Calculations on PbNb2O6 (lead metaniobate) (space group C2/m, monoclinic) (biaxially strained by -1.5% in the (001) plane) with DFT-PBEsol (remark: without LO-TO splitting) yield a highest-frequency Γ mode without LO–TO splitting of 819 cm^-1.